Crystal, Symmetry, Case, lab value, Theory, Remark, Result
LiMgNi3Ga, No. 186, no spin, -, r2SCAN+rVV10, -, volume per atom 12.9 Å3/atom
MnIn2GaO6, No. 160, -, -, DFT (r2SCAN), -, E_hull (compound itself excluded from the hull) 21 meV/atom
NaMgAs, No. 129, -, -, DD-r2SCANH with spin-orbit coupling, -, DD-r2SCANH minimum direct gap minus fundamental gap 0.00 eV
LaLuSe3, Cmcm, -, -, vdW-DF3-opt2, -, ΔEf -1.97 eV per atom
BaZn(SeO3)2, No. 19, -, -, r2SCANh, -, ΔEf -1.59 eV per atom
FeZn3, No. 194, -, -, DFT (r2SCAN), -, volume per atom 13.2 Å3/atom
La2Au2Bi, No. 127, -, -, DFT (PBE), -, volume per atom 28.0 Å3/atom
Fe2ScF9, No. 164, -, -, a test of r2SCAN+U's magnetic order (no splitting calculated), -, mean AM spin splitting at the HSE06 level 0.000 eV
KClO3, Pnma, -, "KClO3 (monoclinic, P21/m): density = 2.32 g/cm³", DFT (r2SCAN), -, calculated density 2.39 g/cc; E_hull (compound itself excluded from the hull) 105 meV/atom; E_coh 2.94 eV per atom
TaWOs, No. 99, -, -, DFT (r2SCAN), -, calculated density 19.25 g/cc; E_coh 8.15 eV per atom; D(EF) 0.79 per eV per atom
Ba2InO3Cl, P4/nmm, -, -, DFT (PBE), -, calculated density 5.65 g/cc; E_hull (compound itself excluded from the hull) -27 meV/atom; E_coh 4.70 eV per atom
TlPaSe3, No. 62, -, -, hybrid DFT (HSE06), -, theoretical Eg^dir 1.76 eV
VReRuP, No. 82, -, -, DFT (r2SCAN), the magnetic order is undecided, magnetic moment 0.00 μB per atom
IrZn, No. 166, -, -, DFT (r2SCAN), -, calculated density 15.28 g/cc; E_coh 4.38 eV per atom; D(EF) 0.72 per eV per atom
half-Heusler niobium iron antimonide, -, -, -, DFT (r2SCAN), without LO-TO splitting, highest-frequency Γ mode without LO–TO splitting 266 cm-1
O1-lithium titanium disulfide, -, -, -, hybrid DFT (HSE06), -, theoretical VBM–CBM gap 0.88 eV
manganese(II) tantalate, No. 162, -, -, DFT (PBE), -, magnetic moment 0.00 μB per atom
PaRuAs2, No. 129, -, -, DFT (r2SCAN), -, magnetic moment 0.00 μB per atom
Na2CrMoS4, No. 156, -, -, DFT (r2SCAN), -, ΔEf -1.12 eV per atom
Sc8Pt7, No. 148, -, -, "a learned potential, which relaxed it where DFT didn't", -, MLIP-relaxed volume 19.55 Å3/atom; formation energy of the structure optimised solely with a machine-learnt potential -1.091 eV per atom; energy relative to competing phases after MLIP-only relaxation 108 meV/atom
TiTaMo, No. 107, -, -, DFT (r2SCAN), -, volume per atom 16.7 Å3/atom
HfCo3, Pm-3m, -, "HfCo3 (C15, Fd-3m): saturation moment per atom = 0.09 μB", DFT (r2SCAN), -, magnetic moment 0.70 μB per atom
Lu2Zr3O9, No. 5, -, -, DFT (r2SCAN), -, calculated density 7.42 g/cc; E_hull (compound itself excluded from the hull) 32 meV/atom; E_coh 7.43 eV per atom
Sc5Si3, I4/mcm, -, "Sc5Si3 (P63/mcm): band gap = 0 eV (metallic, no gap)", DFT (PBE), -, theoretical VBM–CBM gap 0.00 eV